ScIn2AlGaN5 (space group Cm) by optB86b-vdW (remark: doubtful: it includes the strain energy of another functional's geometry) -> formation energy referenced to the Cm phases of ScIn2Ga2N5 and ScIn2Al2N5 0.426 meV/atom